X2-Y2SiO5 (space group C2/c, no. 15)
functional: G0W0@r2SCAN (with r2SCAN's spin-orbit coupling added)
calculated least direct gap by G0W0 with spin-orbit coupling: 7.30 eV
calculated excess of the least direct gap over the band gap by G0W0 with spin-orbit coupling: 0.00 eV

HfGeO4 (space group I41/amd, no. 141)
functional: r²SCAN
density: 7.52 g/cm³
energy above competing phases: 20 meV/atom
cohesive energy: 6.41 eV/atom

4H-GaSe
functional: r2SCAN+rVV10
net magnetic moment: 0.00 μB per atom

NdScGe (space group I4/mmm, no. 139)
functional: r²SCAN
formation energy: -0.84 eV per atom